Sr4CuCoN4 (C2/m) (+1% biaxial strain in the (001) plane) was studied in PET-MAD-S 1.6 (machine-learned potential), where its volume equals 18.6 A^3/atom.